| compound | case | theory | remark | result |
|---|---|---|---|---|
| diamond cubic elemental silicon | V_{Si}–Sn_{Si} complex, charge -1, spin 1/2, about C2h symmetry, nucleus: Si with 4 Si at 2.36 to 2.38 Å, 6.69 Å from the atom with the most spin, mean of 2 alike | PBEsol on HSE06 geometries | sensitive to the k-mesh | net spin on the atom (in its Voronoi cell) -0.002 electrons |
| beta-carborundum | point defect B_{Si}, 3C polytype, charge 0, spin 1/2, about C3v symmetry, nucleus: Si with 4 C at 1.86 to 1.90 Å, 1.86 Å from the atom with the most spin, mean of 3 alike | HSE06 | - | net spin on the atom (in its Voronoi cell) 0.006 electrons; net s spin on the atom (in its PAW sphere) -0.003 electrons; net p spin on the atom (in its PAW sphere) -0.007 electrons; net d spin on the atom (in its PAW sphere) 0.010 electrons |